1. TiSiO4 in I-4: WC (remark: doubtful) m_h* (harmonic average over directions) 1.591 mₑ
2. Cs3AgAuI in I4/mmm, #139: PBEsol m_h* (harmonic average over directions) 0.247 mₑ, arithmetic mean of the Voigt and Reuss shear moduli 7.08 GPa, Young's modulus E in the Hill approximation 17.72 GPa, highest zone-center phonon frequency of the computed cell 76.48 cm⁻¹, ΔE_mix vs. P4/mmm Cs3Au2I and P4/mmm Cs3Ag2I 2.512 meV/atom, Voigt-Reuss-Hill Poisson ratio ν_VRH 0.252
3. TlNbO4 in P2/c, #13: PBEsol (remark: doubtful) m_h* (harmonic average over directions) 1.286 mₑ
4. BaSrBiInS5 in Cmc21, #36: r2SCAN m_h* (harmonic average over directions) 0.807 mₑ, highest zone-center phonon frequency of the computed cell 352.2 cm⁻¹, ΔE_mix vs. Cmc21 Ba2BiInS5 and Cmc21 Sr2BiInS5 1.061 meV/atom
5. CaPdO3 in Cmcm, #63: LDA (remark: doubtful) m_h* (harmonic average over directions) 2.101 mₑ
6. HfZrRh2As2 in R3m, #160: WC m_h* (harmonic average over directions) 0.309 mₑ
7. BeAuVO4 in I-4: LDA+U (remark: doubtful) m_h* (harmonic average over directions) 2.247 mₑ
8. LiInO2 in I-42d, #122: PBEsol m_h* (harmonic average over directions) 0.837 mₑ, arithmetic mean of the Voigt and Reuss shear moduli 22.34 GPa, Young's modulus E in the Hill approximation 60.80 GPa, second-order elastic constant C11 75.44 GPa, second-order elastic constant C12 67.93 GPa, second-order elastic constant C13 66.20 GPa
9. SrCaZrPbO6 in R3, #146: WC (remark: doubtful) m_h* (harmonic average over directions) 2.167 mₑ
10. MgAlInSe4 in Imma, #74: optB86b-vdW (remark: doubtful) m_h* (harmonic average over directions) 0.704 mₑ
11. ScYN2 in Pmmm, #47: LAK m_h* (harmonic average over directions) 0.381 mₑ
12. LiAuH2 in R-3m, #166: r2SCAN m_h* (harmonic average over directions) 0.133 mₑ